{"compound": "(100) ThCr2Si2-type GdIr2Si2 surface", "system": "d_slab = 4.0 Å", "method": "GGA-PBEsol", "remark": "not the ground state", "mean distance to the closest neighbouring atom [Å]": 2.433, "film thickness (nucleus to nucleus) [Å]": 2.381, "closest atom–atom distance [Å]": 2.316}
{"compound": "Al3IrMg2", "space_group": "P6_3/mmc", "method": "r²SCAN", "cell length a [Å]": 5.225, "lattice constant c [Å]": 8.436, "mass density [g/cm3]": 5.358, "mean distance to the closest neighbouring atom [Å]": 2.721, "closest atom–atom distance [Å]": 2.582}
{"compound": "Co3N", "space_group": "P6322", "system": "Sb substituting for Co, 1 in 18", "method": "mBEEF", "remark": "doubtful: it includes the strain energy of another functional's geometry", "substitutional energy [eV]": 0.49}
{"compound": "In2Ga4AlSb7", "space_group": "Imm2", "system": "neutral Al-on-In antisite, 28-atom cell, from the pure elements", "method": "GGA-PBEsol", "formation energy [eV]": -0.12}
{"compound": "CuP2Pd7", "space_group": "I4/mmm", "method": "DFT-LDA", "remark": "doubtful", "mean density of states in a window of roughly ±0.2 eV centred on E_F [states/eV per atom]": 0.492}
{"compound": "Ti5In4", "space_group": "I4/mmm", "system": "(110) surface, 14.3 Å film", "method": "r²SCAN", "calculated energy band gap [eV]": 0.00}
{"compound": "AuGa3Sc4", "space_group": "P4/mmm", "system": "Pt replacing Au, on 1 of 4 sublattice sites", "method": "r2SCAN+SOC", "mean density of states in a window of roughly ±0.4 eV centred on E_F [states/eV per atom]": 0.573}
{"compound": "TiNb3B4", "space_group": "Pmm2", "system": "Ga substituting for B (site 4 of 4), 1 in 16", "method": "HSE", "substitutional energy [eV]": 2.45}
{"compound": "Au4Ta", "space_group": "I4/mmm", "method": "r²SCAN", "second-order elastic constant C33 [GPa]": 199.0, "second-order elastic constant C44 [GPa]": 45.88, "Voigt-Reuss-Hill Poisson ratio ν_VRH": 0.394, "longitudinal wave speed c_L in a polycrystal [km s⁻¹]": 3.451, "isotropic aggregate V_S [km s⁻¹]": 1.443, "Debye temperature from elastic constants [K]": 187.3}
{"compound": "AuCuHfTi", "space_group": "P4mm", "system": "Co replacing Cu, 25% Co-doped", "method": "TM", "mean density of states in a window of roughly ±0.4 eV centred on E_F [states/eV per atom]": 0.733}
{"compound": "Zr2PtGa3", "space_group": "P63/mmc", "system": "neutral B interstitial, 36-atom cell, from the pure elements", "method": "N12", "remark": "doubtful: it includes the strain energy of another functional's geometry", "formation energy [eV]": 1.48}
{"compound": "PbS2SeSn2", "space_group": "P2_1", "system": "neutral Se-on-S antisite, 24 atoms/cell", "method": "rev-vdW-DF2", "calculated width of the largest electronic gap close to E_F [eV]": 0.271, "calculated electronic gap between occupied and empty levels [eV]": 0.271}
{"compound": "Ti2Mn2Ir2GaSi", "space_group": "P-4m2", "system": "Al substituting for Si, 1 in 4", "method": "r²SCAN", "remark": "doubtful: it includes the strain energy of another functional's geometry", "substitutional energy [eV]": -0.15}
{"compound": "As2LaO8Sr", "space_group": "I-4", "method": "r²SCAN", "mean density of states in a window of roughly ±0.4 eV centred on E_F [states/eV per atom]": 0.760}
{"compound": "NiO2", "space_group": "P63mc", "system": "sheet, 1 layer", "method": "HSE06+D3", "ionization energy [eV]": 9.85}
{"compound": "Hf3N", "space_group": "P6_322", "method": "GGA-PBEsol", "second-order elastic constant C33 [GPa]": 302.3, "second-order elastic constant C44 [GPa]": 85.39, "Voigt-Reuss-Hill Poisson ratio ν_VRH": 0.283, "longitudinal wave speed c_L in a polycrystal [km s⁻¹]": 4.547, "isotropic aggregate V_S [km s⁻¹]": 2.503, "Debye temperature from elastic constants [K]": 323.5}
{"compound": "K3HSe2O8 (tripotassium hydrogen diselenate)", "space_group": "C2/m", "method": "AM05", "electron effective mass [mₑ]": 0.60}
{"compound": "CaGa3Ru2", "space_group": "Cmcm", "system": "Co replacing Ru, on 1 of 8 sublattice sites", "method": "HSE", "mean density of states in a window of roughly ±0.4 eV centred on E_F [states/eV per atom]": 0.401}
{"compound": "In4Ga3Sb7", "space_group": "Cm", "system": "neutral Sb-on-Ga antisite (site 1 of 3), 42-atom cell, from the pure elements", "method": "MACE-MPA-0 (machine-learned potential)", "formation energy [eV]": 0.88}
{"compound": "UV2O6", "space_group": "P-31m", "system": "In substituting for V, 1 in 6", "method": "LDA+U", "net spin magnetic moment per cell [Bohr magnetons]": 10, "highest spin moment of any atom [Bohr magnetons]": 1.018}
{"compound": "(111) BNi6Sn2 surface", "space_group": "Fm-3m", "system": "d_slab = 17.4 Å", "method": "HSE", "work function φ [eV]": 4.86}
{"compound": "F5InZn", "space_group": "C2/c", "system": "neutral He in an interstitial position, 28-site supercell, all Δμ = 0 relative to the elemental phases", "method": "r²SCAN", "formation energy [eV]": 0.34}
{"compound": "Ti3Nb2Ru5", "space_group": "P2/m", "system": "(110) surface, 11.2 Å film", "method": "PET-OMAD-S (machine-learned potential)", "specific surface energy [J m-2]": 2.59}
{"compound": "Cu3Ga9In2La6Zn10", "space_group": "P1", "system": "middle dopant–dopant configuration", "method": "GGA-PBEsol", "remark": "doubtful", "E_int of the pair (< 0 for attraction) [eV]": 0.201}
{"compound": "LaYAu4", "space_group": "P4/mmm", "system": "(110) surface, 10.6 Å film", "method": "mTASK", "mean density of states in a window of roughly ±0.2 eV centred on E_F [states/eV per atom]": 0.414}
{"compound": "GeSb4Se4", "space_group": "P-3m1", "method": "rVV10", "Voigt–Reuss–Hill shear modulus [GPa]": 23.83, "aggregate Young's modulus Y (VRH) [GPa]": 59.72, "second-order elastic constant C11 [GPa]": 87.96, "second-order elastic constant C12 [GPa]": 24.63, "second-order elastic constant C13 [GPa]": 27.58}
{"compound": "TaCuZn2", "space_group": "P4mm", "system": "(110) surface, 5.9 Å film", "method": "r²SCAN", "mean density of states in a window of roughly ±0.2 eV centred on E_F [states/eV per atom]": 0.424}
{"compound": "Ga2In9Mg", "space_group": "P4/mmm", "system": "neutral In vacancy (site 3 of 4), 24 atoms/cell", "method": "DFT-LDA", "mean density of states in a window of roughly ±0.4 eV centred on E_F [states/eV per atom]": 0.464}
{"compound": "1T-TiSe2", "space_group": "P-3m1", "system": "Si substituting for Se, 1 in 18", "method": "HSE", "mean density of states in a window of roughly ±0.4 eV centred on E_F [states/eV per atom]": 0.202}
{"compound": "(001) Ag4As2Ba surface", "space_group": "P4_2/mnm", "system": "d_slab = 10.7 Å", "method": "GGA-PBEsol", "specific surface energy [J m-2]": 0.81}
{"compound": "PdPt2", "space_group": "I4/mmm", "method": "r²SCAN", "cell length a [Å]": 2.781, "lattice constant c [Å]": 11.74, "mass density [g/cm3]": 18.16, "mean distance to the closest neighbouring atom [Å]": 2.769, "closest atom–atom distance [Å]": 2.769}
{"compound": "(100) LaPdRuSi2 surface", "space_group": "I-4m2", "system": "d_slab = 6.2 Å", "method": "GGA-PBEsol", "mean density of states in a window of roughly ±0.2 eV centred on E_F [states/eV per atom]": 0.723}